DFT results

- Ho2Mn12P7 [P-6]: r2SCAN largest local spin moment inside an atomic sphere, neglecting 4f moments 3.72 μ_B
- CsDySiS4 [P212121]: r2SCAN+rVV10 heat of formation -1.69 eV per atom
- Ac₃Bi₂Te [Immm, no. 71]: r2SCAN+rVV10 real part ε1 of the complex permittivity for 633 nm light 11, imaginary part of the dielectric constant at a wavelength of 633 nm 6.1
- Rb3CuPd2F9 [C2/m]: r2SCAN effective mass of electrons 3.10 m_0